DFT results

HSE06 gives Al on Ge's site next to Sb on Ge's site in diamond-cubic Ge (Fd-3m) (at the measured lattice, charge 0, C3v symmetry, local vibrational mode: the 2nd highest of 2, mainly a stretch of Sb-Al) a harmonic wavenumber (64-site cell, one k-point) of 332 cm-1.
DD-PBE0 on HSE06 geometries predicts that the point defect $\mathrm{Os_{In}}$ in cubic diindium trioxide (charge +2, spin 3/2, on the In site with 6 O at a mean 2.18 Å, about S6 symmetry, nucleus: O with 4 In at 2.10 to 2.26 Å, 4.05 Å from the atom with the most spin, mean of 6 alike) has an isotropic ¹⁷O hyperfine coupling a of -2.54 MHz, an axial ¹⁷O hyperfine coupling b (A∥ = a + 2b) of -0.57 MHz, a quadrupole coupling eQVzz/h of ¹⁷O of -1.46 MHz and a net spin on the atom (in its Voronoi cell) of 0.017 electrons.
optB88-vdW//rev-vdW-DF2 predicts that AlCl₃* + CuI* → AlCl₃I* + Cu* over Al/Cu-terminated η2-CuAl(001), axes labelled so that b < c < a (remark: this method puts whole depositions too far uphill) has a reaction energy (each species adsorbed separately) of 0.59 eV.
LC-ωPBE-D3(BJ)/SMD//B3LYP-D4 predicts that Si–N bond cleavage by aqueous NH$_{2}$O⁻ in the silicon nitride cluster model SiF$_{3}$-N(SiH$_{3}$)$_{2}$ (microsolvated by 3 extra waters, 1 mol/L etchant, associative route) (remark: this method missed its lab check; ωB97M-V's Si-N barriers are far below those from measured etch rates) has a Gibbs energy barrier at 25 °C (largest rise from the reactants or any minimum reached first) of 46.3 kJ/mol and a log10 of the Eyring rate per bond in s⁻¹ (25 °C, 1 mol/L of etchant) of 4.7.
r2SCAN+rVV10 gives the band of the symmetric Ir-Al stretch of Al bonded to two C and three Ir (one mode per cell) at the reacting site before the step Cl* + AlMe2* → AlMe2Cl (earlier: AlMe2Cl monomer dissociates at its bond to Cl) on pristine Ir(111) (computational cell 1.0 nm² in area) a mean length of the stretching bonds of 2.473 Å, a Cartesian force constant between the bond's two atoms (along the bond) of 5.5 eV/Å² and a share of the named motion in the band of 51 %.
optB88-vdW//rev-vdW-DF2 gives the reaction Al(Cp)* → Al* + (Cp)* on Al/Cu-terminated θ-CuAl2(101) (remark: the same calculation in rev-vdW-DF2 missed its lab check) an activation barrier from the adsorbed reactant of 0.50 eV and an energy of the transition state relative to the gas-phase reactant of -1.07 eV.
r2SCAN with a full core hole gives an O atom (neighbours Zn at 1.89 Å (which has 4 O), Zn at 1.94 Å (4 O), In at 2.19 Å (6 O), In at 2.21 Å (5 O)) in low-density a-InGaZnO$_{4}$ (ρ = 5.53 g/cm³) (melt-quench model no. 5, without defects, 1 eV smearing, energy calibration from the experimental ZnO peak position) (remark: such values missed their lab check; a learned potential made the glass) an onset of the O K-edge absorption (where the cross-section reaches 0.25 Mb) of 531.73 eV, a centroid of the O K-edge absorption (over 528 to 548 eV) of 538.64 eV, a peak energy of the O K-edge absorption (1st of 3 peaks) of 534.9 eV, a peak energy of the O K-edge absorption (2nd of 3 peaks) of 537.3 eV and a peak energy of the O K-edge absorption (3rd of 3 peaks) of 541.2 eV.
r2SCAN+rVV10 predicts that polar o-Hf$_{0.5}$Zr$_{0.5}$O$_{2}$ with 6.25% of the cations replaced by Lu and 1.56% of the O sites left vacant as compensation ((001) layer under equibiaxial strain of 0%, one Hf$_{15}$Zr$_{15}$Lu$_{2}$O$_{63}$ special quasi-random cell, domain-wall-free switching with interchange of spacer and polar sublayers) has a mean travel of the anions relative to the cations of 0.538 Å and an effective charge of an anion over its travel of -1.96 e.